Formula & Case & Theory & Remark & (0/-1) charge transition level above the VBM of Si$_{0.5}$Ge$_{0.5}$ [eV] \\
\hline
interstitial H near the interface of SiO2 on Si0.5Ge0.5(001) strained to Si & 4.0 Å into the Si0.5Ge0.5 from interface 2, bonded to 2 Si at charge +1, bonded to 1 Si at charge -1 & HISS & one site in one model; a metastable level in HSE06; the same calculation in HSE06 missed its lab check & 0.40 \\